First-principles data

* Ag₅CuHg₂Pd₈ (space group I4/mmm, tetragonal): r2SCAN theoretical bandgap energy 0.00 eV
* EuOs₂P₂ (space group I4/mmm, tetragonal): r2SCAN net magnetic moment μ 1.36 μ_B/atom
* Ba₂Be₂O₆Th (space group C2/m, monoclinic): r2SCAN net magnetic moment μ 0.00 μ_B/atom
* SrZrO3 (space group Pnma), (100) surface: r2SCAN surface energy per unit area 1.31 J/m²
* Ge₂ScTc₄ (space group Pnnm, orthorhombic): PBEsol net magnetic moment μ 0.00 μ_B/atom
* tungsten(VI) oxide(101̄0) surface (space group P3̄, trigonal): learned potential, on a structure that it relaxed and DFT didn't E_ads of H₂O (MLIP energy and geometry, no DFT relaxation) -1.22 eV, E_ads of NH₃ (MLIP energy and geometry, no DFT relaxation) -1.77 eV, E_ads(H₂O) − E_ads(NH₃) (MLIP energies, MLIP-relaxed geometry, no DFT relaxation) 0.55 eV
* CuGa₄NbTiZn(111) surface (space group P4/mmm, tetragonal): r2SCAN work function φ 4.12 eV
* GaO₆Pt₂ (space group P4₂/mnm, tetragonal): PBEsol G-modulus 92 GPa, Young's modulus (Y) 245 GPa
* Cl₈In₂V₃ (space group C2/m, monoclinic): r²SCAN+rVV10 elongation of the Wulff shape 2.08, flatness of the equilibrium crystal shape 2.11, relative area of the most exposed facet family in the Wulff construction 43 %, average surface energy of the equilibrium crystal shape 0.21 J/m², formation energy at a particle size of 5 nm -1.455 eV atom⁻¹, ECS sphericity 0.73
* O₄₁Ra₂₄Si₈ (space group I4/m, tetragonal), treated as non-magnetic: r2SCAN formation enthalpy -2.98 eV atom⁻¹
* Cl₂FNi₂O₄ScSr₂ (space group Cmcm, orthorhombic): r²SCAN+rVV10 density 4.63 g/cc, energy relative to competing phases 37 meV per atom, cohesive energy 5.46 eV atom⁻¹
* B₈Mo₄PtTi₃ (space group Pmmm, orthorhombic): r2SCAN G-modulus 181 GPa, Young's modulus (Y) 448 GPa